First-principles data

Ge(111):H (1 H per top Ge), etch step (*Ge)3GeH + H2O(g) + H2O(g) → (*Ge)2GeH(OH) + *GeH + H2O(g) (H2O breaking the Ge-Ge back bond, with a second H2O as the proton's relay), 1.25 nm² surface cell | r2SCAN+rVV10 | bond length d_Ge–O in the product for the bond formed in the reaction: 1.82 angstrom | bond length d_Ge–H in the product for the bond formed in the reaction: 1.54 angstrom